Simulation summary

We ran HSE06@PBE on ordered In0.25Ga0.75Se (space group #8) and found that its theoretical direct band gap is 1.407 eV.